gas-phase reaction RuF2 → RuF + F by PBE0-D3(BJ) (remark: spin-orbit coupling is treated only roughly) → Ru-F bond length to the leaving ligand in the reactant 1.870 angstrom, total Mayer-Wiberg bond order to the leaving ligand 0.67, relaxed force constant of the breaking bond 394 N/m, QTAIM charge of the leaving ligand in the reactant -0.66 e, electronic dissociation energy to unrelaxed fragments 521 kJ/mol
the gas-phase reaction RuF5 → RuF4 + F by PBE0-D3(BJ) → Ru-F bond length to the leaving ligand in the reactant 1.827 angstrom, total Mayer-Wiberg bond order to the leaving ligand 0.72, relaxed force constant of the breaking bond 465 N/m, QTAIM charge of the leaving ligand in the reactant -0.52 e, electronic dissociation energy to unrelaxed fragments 370 kJ/mol